Pd-Ag-Au-In compound PdAg3Au3In5 [P3m1, no. 156]
functional: hybrid DFT (HSE06)
mean density of states in a window of roughly ±0.4 eV centred on E_F: 0.336 states/eV per atom

La4Ni6Pt2SiGe7 [I-42m, no. 121]
functional: DFT-PBEsol
mean density of states in a window of roughly ±0.4 eV centred on E_F: 0.599 states/eV per atom
Hill shear modulus: 50.41 GPa
Hill-averaged Young's modulus: 134.1 GPa
elastic modulus C11: 160.1 GPa
elastic modulus C12: 114.0 GPa
elastic modulus C13: 111.1 GPa

NiTi [P-3], +1% biaxial strain in the (0001) plane
functional: hybrid DFT (HSE06)
mean density of states in a window of roughly ±0.4 eV centred on E_F: 0.682 states/eV per atom

cadmium lanthanum sulfide CdLa5S8 [I-4, no. 82]
functional: DFT (r2SCAN)
mean density of states in a window of roughly ±0.4 eV centred on E_F: 0.340 states/eV per atom
Hill shear modulus: 24.37 GPa
Hill-averaged Young's modulus: 65.03 GPa
elastic modulus C11: 110.9 GPa
elastic modulus C12: 31.89 GPa
elastic modulus C13: 44.34 GPa

HfTaNb2S8 [C2/m], +1% biaxial strain in the (100) plane
functional: DFT (r2SCAN)
mean density of states in a window of roughly ±0.4 eV centred on E_F: 0.377 states/eV per atom

magnesium copper zinc oxide Mg2Cu3ZnO6 [Pm, no. 6]
functional: r2SCAN+rVV10
remark: doubtful: a missing or small moment may come from starting with too little spin, or none
mean density of states in a window of roughly ±0.4 eV centred on E_F: 0.269 states/eV per atom

W-Mo-Cu-Al compound W3MoCu2Al10 [P4/mmm, no. 123], ε_biax = -1% in the (001) plane
functional: hybrid DFT (HSE06)
remark: doubtful: the average over energy may be far from the value at the Fermi level itself, and can even change the other way
mean density of states in a window of roughly ±0.4 eV centred on E_F: 0.076 states/eV per atom

Na2VS2F [C2/m, no. 12]
functional: DFT-PBEsol
mean density of states in a window of roughly ±0.4 eV centred on E_F: 0.436 states/eV per atom
Hill shear modulus: 34.54 GPa
Hill-averaged Young's modulus: 85.45 GPa
highest spin moment of any atom: 1.417 μB
ν_H: 0.237
v_L (polycrystal): 5.594 km s⁻¹

molybdenum titanium vanadium oxide Mo2TiVO8 [Cmmm, no. 65]
functional: DFT (r2SCAN)
remark: not the ground state
mean density of states in a window of roughly ±0.4 eV centred on E_F: 0.313 states/eV per atom
spin polarization P close to the Fermi level: 48.29 %
highest spin moment of any atom: 1.357 μB

Sr3Ru2Se7 [I4/mmm]
functional: GAM
mean density of states in a window of roughly ±0.4 eV centred on E_F: 0.695 states/eV per atom

lanthanum manganese platinum germanide LaMnPtGe2 [I-4m2, no. 119]
functional: mBEEF
mean density of states in a window of roughly ±0.4 eV centred on E_F: 0.405 states/eV per atom
highest spin moment of any atom: 3.873 μB

strontium manganese nitride Sr3MnN3 [P63/m, no. 176]
functional: MS-PBEl
mean density of states in a window of roughly ±0.4 eV centred on E_F: 0.403 states/eV per atom
spin polarization P close to the Fermi level: 69.98 %
highest spin moment of any atom: 1.303 μB

Al3SbAs2 [P-3m1, no. 164], P3m1 chemical order, 17% hetero-pairs
functional: WC
mean density of states in a window of roughly ±0.4 eV centred on E_F: 0.336 states/eV per atom

NbWMn2 [Pm-3m]
functional: DFT-PBEsol
mean density of states in a window of roughly ±0.4 eV centred on E_F: 1.271 states/eV per atom
Hill shear modulus: 90.87 GPa
Hill-averaged Young's modulus: 245.6 GPa
highest Γ-point phonon frequency of the simulation cell: 270.5 cm^-1
energy relative to the Fm-3m ordering: 4.869 meV per atom
ν_H: 0.351

Ag3SbO4 [C2/c, no. 15]
functional: DFT-PBEsol
mean density of states in a window of roughly ±0.4 eV centred on E_F: 0.293 states/eV per atom

In4Al3N2Sb5 [R3m, no. 160]
functional: DFT (LDA)
mean density of states in a window of roughly ±0.4 eV centred on E_F: 0.144 states/eV per atom